Benchmark for EuCl2 (Pnma)

Curie-Weiss temperature. Measurements give -1 K and 0 K (orthorhombic). Calculations give 6.3 K with r²SCAN+U.